- InGaAl2N4 (space group I-4), 1 + 1 superlattice: PET-MAD-S 1.6 (machine-learned potential) V/N 11.8 Å³ per atom
- MgFeS2O8 (space group Amm2), 2 + 2 superlattice: MACE-MPA-0 (machine-learned potential) shear modulus (VRH average) 36.82 GPa, Young's modulus E in the Hill approximation 92.62 GPa, Voigt-Reuss-Hill Poisson ratio ν_VRH 0.258, longitudinal acoustic velocity (polycrystalline average) 5.992 km/s, transverse sound velocity v_t of the polycrystalline aggregate 3.424 km/s, Debye temperature derived from elastic moduli 494.8 K